{"formula": "SiO2 on 4H-SiC(11-20)", "case": "O atom (bonded to 2 Si at 1.64 to 1.65 Å with an angle of 139°; 2.1 Å from the defect's centre; 1.1 Å into the amorphous SiO2 from the interface) at a Si vacancy (charge -2; 0.7 Å into the 4H-SiC from the interface) in a stack", "xc": "r2SCAN ΔSCF on HSE06 geometries", "remark": "atoms' shifts narrowly missed their lab check; one small model of the interface; atoms move off their sites; not converged with the cell's size", "oxygen 1s binding energy minus its average over the interior of the amorphous SiO2 lacking the defect [eV]": -1.43}
{"formula": "a-In–Ga–Zn–O with cation ratio In:Ga:Zn = 1:2:1", "case": "O atom (of a hydroxyl; neighbours Ga at 1.87 Å (which has 4 O), Zn at 2.10 Å (5 O); H at 0.985 Å; 0.98 Å from the defect) at interstitial H (charge +1; as a hydroxyl; nearest metals Ga at 2.4 Å, Ga at 2.8 Å, Ga at 2.8 Å, Zn at 2.8 Å and Ga at 2.9 Å)", "xc": "r2SCAN ΔSCF", "remark": "a learned potential made the glass; includes a lasting rearrangement of the glass; without the cell's charged background, about 0.2 eV higher per unit of positive charge", "O 1s chemical shift in binding energy, referenced to the average of all O sites in the defect-free film [eV]": 1.18}
{"formula": "SiO2 layer on the (110) surface of silicon", "case": "O atom (bonded to 2 Si at 1.62 to 1.64 Å with an angle of 135°; 3.7 Å from the defect's centre; 0.2 Å into the amorphous SiO2 from the interface) at interstitial H (charge +1; 1.7 Å into the Si from the interface) in a stack", "xc": "r2SCAN ΔSCF on HSE06 geometries", "remark": "atoms' shifts narrowly missed their lab check; one small model of the interface", "oxygen 1s binding energy minus its average over the interior of the amorphous SiO2 lacking the defect [eV]": -0.51}
{"formula": "a-In–Ga–Zn–O with cation ratio In:Ga:Zn = 3:1:1", "case": "O atom (neighbours In at 2.04 Å (which has 5 O), In at 2.08 Å (6 O), In at 2.10 Å (4 O); 2.67 Å from the defect) at an O vacancy holding one H (charge -1; as H on metal; the missing O was bonded to 2 In and 2 Zn; nearest metals Zn at 1.7 Å, In at 1.9 Å, Zn at 2.2 Å, In at 2.4 Å and Zn at 3.3 Å)", "xc": "HSE06 ΔSCF on r2SCAN geometries", "remark": "not checked against measurements; a learned potential made the glass; it may ionize in a larger cell; metals trap two of the electrons, and in HSE06 such forms are almost never as stable as charge +1; without the cell's charged background, about 0.2 eV higher per unit of positive charge", "O 1s chemical shift in binding energy, referenced to the average of all O sites in the defect-free film [eV]": -0.57}
{"formula": "HfO2/SiO2/Si(001)", "case": "added O atom (bonded to 2 Si at 1.61 to 1.65 Å with an angle of 137°; 0.8 Å into the Si from the Si/SiO2 interface at the channel's upper face) at interstitial O (charge 0; 0.8 Å into the Si from the Si/SiO2 interface at the channel's upper face) in a stack", "xc": "PBEsol ΔSCF on HSE06 geometries", "remark": "atoms' shifts narrowly missed their lab check; one small model of the interface; includes this model's interface dipole", "O 1s BE shift vs. the mean BE inside defect-free a-SiO2 on the channel's top surface [eV]": -1.07, "initial-state part of the O 1s shift relative to the mean line inside the amorphous SiO2 on the channel's upper face without the defect [eV]": -0.13, "ΔEFS(O 1s) relative to the mean line in defect-free amorphous SiO2 on the channel's upper face [eV]": -0.94}
{"formula": "amorphous In-Ga-Zn oxide (In:Ga:Zn = 5:1:6)", "case": "O atom (neighbours In at 2.09 Å (which has 6 O), In at 2.12 Å (3 O), In at 2.17 Å (6 O); 3.52 Å from the defect) at an O vacancy with one H 2.7 Å away (charge -1; as H on metal; the missing O was bonded to 2 In and 2 Zn; the metals nearest to the vacant site are In at 1.7 Å, Zn at 1.9 Å, In at 2.0 Å, Zn at 2.7 Å and Ga at 3.6 Å)", "xc": "LAK ΔSCF on r2SCAN geometries", "remark": "not checked against measurements; a learned potential made the glass; it may ionize in a larger cell; metals trap two of the electrons, and in HSE06 such forms are almost never as stable as charge +1; without the cell's charged background, about 0.2 eV higher per unit of positive charge", "O 1s chemical shift in binding energy, referenced to the average of all O sites in the defect-free film [eV]": -1.12}
{"formula": "amorphous Ga-Zn oxide (Ga:Zn = 5:1)", "case": "O atom (neighbours Ga at 1.89 Å (which has 4 O), Ga at 1.92 Å (4 O), Ga at 1.97 Å (6 O), Zn at 2.07 Å (6 O)), defect-free, quenched sample 3", "xc": "r2SCAN ΔSCF", "remark": "not checked against measurements; a learned potential made the glass", "O 1s chemical shift in binding energy, referenced to the average of all O sites in the defect-free film [eV]": 0.46}
{"formula": "indium zinc oxide (amorphous, 1 In per 1 Zn)", "case": "O atom (neighbours Zn at 1.99 Å (which has 4 O), Zn at 1.99 Å (4 O), In at 2.16 Å (5 O), In at 2.17 Å (6 O)), quenched sample no. 6, free of defects", "xc": "LAK ΔSCF on r2SCAN geometries", "remark": "not checked against measurements; a learned potential made the glass", "O 1s chemical shift in binding energy, referenced to the average of all O sites in the defect-free film [eV]": -0.14}
{"formula": "orthorhombic Hf0.5Zr0.5O2(100) film on an amorphous SiO2 substrate", "case": "O atom (bonded to 1 Si at 1.59 Å and 1 Hf at 2.03 Å with an angle of 100°; 4.5 Å from the defect's centre; 0.8 Å into the amorphous SiO2 from the interface) at an O vacancy (charge 0; 0.4 Å into the orthorhombic Hf0.5Zr0.5O2 from the interface) in a stack", "xc": "r2SCAN ΔSCF on HSE06 geometries", "remark": "atoms' shifts narrowly missed their lab check; one small model of the interface; the alloy is an ordered stand-in; includes this model's interface dipole", "O 1s CLS referenced to the mean line inside the orthorhombic Hf0.5Zr0.5O2 without the defect [eV]": -0.29}
{"formula": "amorphous In-Ga oxide (In:Ga = 1:2)", "case": "O atom (neighbours Ga at 1.86 Å (which has 4 O), Ga at 1.90 Å (5 O), In at 2.07 Å (5 O); 3.8 Å from the defect) at an O vacancy (charge 0; the missing O was bonded to 1 In and 2 Ga; nearest metals Ga at 1.7 Å, In at 1.8 Å, Ga at 2.4 Å, Ga at 3.4 Å and Ga at 3.4 Å)", "xc": "HSE06 ΔSCF on r2SCAN geometries", "remark": "not checked against measurements; a learned potential made the glass; it may ionize in a larger cell", "O 1s chemical shift in binding energy, referenced to the average of all O sites in the defect-free film [eV]": 0.29}
{"formula": "bixbyite indium(III) oxide", "case": "Al_In–Zr_In center, charge +1, on the In site with 6 O at 2.18 Å and the In site with 6 O at 2.13 to 2.23 Å, atom: O with 1 Al at 2.03 Å, 1 Zr at 2.08 Å and 2 In at 2.30 to 2.32 Å, 2.0 Å from the defect", "xc": "r2SCAN ΔSCF", "remark": "such values missed their lab check", "O 1s XPS chemical shift relative to the defect-free host [eV]": 0.39, "O 1s initial-state CLS vs. defect-free bulk [eV]": 0.25, "final-state contribution to the O 1s core-level shift relative to the perfect crystal [eV]": 0.14}
{"formula": "amorphous Al2O3 on amorphous InGaZn4O7", "case": "O atom (bonded to 2 Al at 1.80 to 1.97 Å, 1 Ga at 1.89 Å and 1 Zn at 2.19 Å; 4.6 Å from the defect's centre; 0.4 Å into the amorphous Al2O3 from the interface) at an O vacancy (charge +2; 1.4 Å into the amorphous InGaZn4O7 from the interface) in a stack", "xc": "r2SCAN ΔSCF on HSE06 geometries", "remark": "atoms' shifts narrowly missed their lab check; one small model of the interface", "O 1s chemical shift relative to the same atom in the absence of the defect [eV]": 0.71}
{"formula": "a-In–Ga–Zn–O with cation ratio In:Ga:Zn = 1:3:6", "case": "O atom (of a hydroxyl; neighbours In at 2.10 Å (which has 5 O), Zn at 2.26 Å (5 O), In at 2.28 Å (5 O); H at 0.990 Å; 0.99 Å from the defect) at an O vacancy holding two H (charge +2; as one H on metal and a hydroxyl; the missing O was bonded to 3 In and 1 Zn; nearest metals In at 2.2 Å, In at 2.4 Å, Zn at 2.5 Å, In at 3.1 Å and In at 3.2 Å)", "xc": "LAK ΔSCF on r2SCAN geometries", "remark": "a learned potential made the glass; without the cell's charged background, about 0.2 eV higher per unit of positive charge", "O 1s chemical shift in binding energy, referenced to the average of all O sites in the defect-free film [eV]": 1.25}
{"formula": "amorphous Ga2O3", "case": "O atom (neighbours Ga at 1.86 Å (which has 4 O), Ga at 1.87 Å (4 O), Ga at 1.90 Å (4 O)), quenched sample no. 7, free of defects", "xc": "LAK ΔSCF on r2SCAN geometries", "remark": "not checked against measurements; a learned potential made the glass", "O 1s chemical shift in binding energy, referenced to the average of all O sites in the defect-free film [eV]": 0.95}
{"formula": "amorphous HfO2 on an amorphous In3GaZn2O8 substrate", "case": "O atom (bonded to 3 Hf at 2.08 to 2.17 Å; 0.8 Å into the amorphous HfO2 from the interface) in a stack", "xc": "HSE06 ΔSCF", "remark": "atoms' shifts narrowly missed their lab check; one small model of the interface", "oxygen 1s binding energy minus its average over the interior of the amorphous HfO2 layer [eV]": 0.11}
{"formula": "indium zinc oxide (amorphous, 5 In per 1 Zn)", "case": "O atom (neighbours In at 2.15 Å (which has 5 O), In at 2.19 Å (6 O), In at 2.19 Å (6 O), In at 2.38 Å (6 O); 3.39 Å from the defect) at an O vacancy holding one H (charge +1; as H on metal; the missing O was bonded to 2 In and 1 Zn; nearest metals Zn at 1.9 Å, In at 2.2 Å, In at 2.6 Å, Zn at 2.7 Å and In at 3.3 Å)", "xc": "HSE06 ΔSCF on r2SCAN geometries", "remark": "not checked against measurements; a learned potential made the glass; includes a lasting rearrangement of the glass; without the cell's charged background, about 0.2 eV higher per unit of positive charge", "O 1s chemical shift in binding energy, referenced to the average of all O sites in the defect-free film [eV]": -0.22}